Calculated properties

Crystal  System  Method  Remark  Log10 of the net rate per site in s⁻¹, ignoring competing reactions (150 °C)  Log10 of the net rate per site in s⁻¹, ignoring competing reactions (250 °C)  Log10 of the net rate per site in s⁻¹, ignoring competing reactions (350 °C)
a-SiO$_{2}$ slab with 4.1 surface OH per nm²  reaction O-H* + HfCl4 → O-HfCl3* + HCl at a full inhibitor layer of trimethoxy(propyl)silane (bound by Si(nPr)(OMe)3 + H* → SiC5H13O2* + CH4O; 2.8 per nm²), 1.45 nm² surface unit cell, gas-phase pressure of 10 Pa  transition-state theory on r²SCAN+rVV10  not checked against measurements; an unconfirmed saddle; one patch of a glass that a learned potential made; the separated products may be too high; the slab has a lower form; with estimated vibrations  -2.9  -2.4  -2.3